Ti4Nb12GaB15 (Fmm2, #42) was studied in r2SCAN, where its D(E) averaged from about 0.4 eV below to about 0.4 eV above E_F equals 0.287 states/eV per atom.

Zr3Ir2RhAl3 (P31m, #157) was studied in r²SCAN+SOC, where its D(E) averaged from about 0.4 eV below to about 0.4 eV above E_F equals 0.526 states/eV per atom.

Al_Cu in LaCuO3 (R-3c, #167) (sublattice concentration 1/8) was studied in HSE06, where its D(E) averaged from about 0.4 eV below to about 0.4 eV above E_F equals 0.208 states/eV per atom.

Ti2Co4GaAl (P4/mmm, #123) was studied in PBEsol, where its D(E) averaged from about 0.4 eV below to about 0.4 eV above E_F equals 0.575 states/eV per atom, its spin polarisation near the Fermi level equals 39.67 % and its largest local spin magnetic moment μ_spin equals 0.573 μB.

Nb5W3 (Cmmm) was studied in rVV10, where its D(E) averaged from about 0.4 eV below to about 0.4 eV above E_F equals 0.988 states/eV per atom.

Within HSE06, Cl substituting for B in AlB2-type VB2 (P6/mmm) (1 in 16) is found to have a D(E) averaged from about 0.4 eV below to about 0.4 eV above E_F of 0.278 states/eV per atom.

Within vdW-DF-C09, Zr_La in LaIrAl3 (I4mm, #107) (sublattice concentration 1/5) is found to have a D(E) averaged from about 0.4 eV below to about 0.4 eV above E_F of 0.567 states/eV per atom.

Si2CGe (Cm, #8) was studied in r2SCAN, where its D(E) averaged from about 0.4 eV below to about 0.4 eV above E_F equals 0.146 states/eV per atom.

Within PBEsol, S_O (site 1 of 3) in YIrO5 (C2/c, #15) (sublattice concentration 1/20) is found to have a D(E) averaged from about 0.4 eV below to about 0.4 eV above E_F of 0.622 states/eV per atom.

Within MS-PBEl, a vanadium-on-ruthenium substitution in WC-type RuB (sublattice concentration 1/18) is found to have a D(E) averaged from about 0.4 eV below to about 0.4 eV above E_F of 0.342 states/eV per atom.

Fe_Cu in TaNb4Cu4Si4 (I4/m, #87) (sublattice concentration 1/8) was studied in HSE06, where its D(E) averaged from about 0.4 eV below to about 0.4 eV above E_F equals 0.259 states/eV per atom, its spin polarisation near the Fermi level equals -6.35 %, its net spin magnetisation per cell equals 3.069 μB and its largest local spin magnetic moment μ_spin equals 2.883 μB.

ZrAu6Ag (C2/m) was studied in HISS, where its D(E) averaged from about 0.4 eV below to about 0.4 eV above E_F equals 0.305 states/eV per atom.

Within HSE06, V3CrMoAl (I4/mmm) is found to have a D(E) averaged from about 0.4 eV below to about 0.4 eV above E_F of 0.492 states/eV per atom and an energy of mixing ΔE_mix (reference states: V3Cr2Al and V3Mo2Al, both in space group P4/mmm) of 26.32 meV atom⁻¹.

Hf_Ta (4-fold site) in Ta5B2Ge (Fmmm, #69) (sublattice concentration 1/20) was studied in r²SCAN+SOC, where its D(E) averaged from about 0.4 eV below to about 0.4 eV above E_F equals 0.367 states/eV per atom.

Within r²SCAN+D3(BJ)-ATM, neutral Ti_i in Ti6CuAl (P-6m2, #187) (supercell of 24 atoms) is found to have a D(E) averaged from about 0.4 eV below to about 0.4 eV above E_F of 1.075 states/eV per atom.

Neutral V_Ga (next to 4 Al, 6 Ga and 2 Y) in YGa4Al (Pmma, #51) (supercell of 48 atoms) was studied in LDA, where its D(E) averaged from about 0.4 eV below to about 0.4 eV above E_F equals 0.375 states/eV per atom.

Sc substituting for Ti (site 2 of 2) in Hf2Ti2SSe7 (P3m1) (12.5% Sc) was studied in r2SCAN (remark: doubtful: the average over energy may be far from the value at the Fermi level itself, and can even change the other way), where its D(E) averaged from about 0.4 eV below to about 0.4 eV above E_F equals 0.154 states/eV per atom.

Pd8Al7Ga (Cmmm, #65) (dopant pair: middle) was studied in HSE06, where its D(E) averaged from about 0.4 eV below to about 0.4 eV above E_F equals 0.283 states/eV per atom.

Within LDA, neutral V_Pt in PtNi3GeSi3 (R3, #146) (supercell of 32 atoms) is found to have a D(E) averaged from about 0.4 eV below to about 0.4 eV above E_F of 0.422 states/eV per atom.

Neutral Ni_Al in RuNiGaAl (Pmmm, #47) (supercell of 32 atoms) was studied in r²SCAN+rVV10, where its D(E) averaged from about 0.4 eV below to about 0.4 eV above E_F equals 0.325 states/eV per atom.

Neutral V_Pt in ZrIr2Pt (P4/mmm, #123) (supercell of 32 atoms) was studied in r²SCAN+rVV10+SOC, where its D(E) averaged from about 0.4 eV below to about 0.4 eV above E_F equals 0.580 states/eV per atom.

Neutral Al_Ti (site 1 of 2) in Ti4AlGeC2 (P-6m2, #187) (supercell of 32 atoms) was studied in r²SCAN+rVV10, where its D(E) averaged from about 0.4 eV below to about 0.4 eV above E_F equals 0.366 states/eV per atom.

Within r2SCAN, Zn_Al (site 1 of 2) in MnGaAl (Amm2, #38) (sublattice concentration 1/12) is found to have a D(E) averaged from about 0.4 eV below to about 0.4 eV above E_F of 0.453 states/eV per atom, a spin polarisation near the Fermi level of -22.74 %, a net spin magnetisation per cell of 24.04 μB and a largest local spin magnetic moment μ_spin of 2.503 μB.

Fe substituting for Ga in V2GaC (P63/mmc) (1 in 8) was studied in r2SCAN, where its D(E) averaged from about 0.4 eV below to about 0.4 eV above E_F equals 0.534 states/eV per atom, its spin polarisation near the Fermi level equals 1.39 %, its net spin magnetisation per cell equals 2.269 μB and its largest local spin magnetic moment μ_spin equals 3.049 μB.